Calculated properties

Compound	Method	Interfacial energy per unit area (γ_int) [J m⁻²]
PdSn on InP(110)	r2SCAN	0.68
LaSi2/InP(110)	r2SCAN	-0.52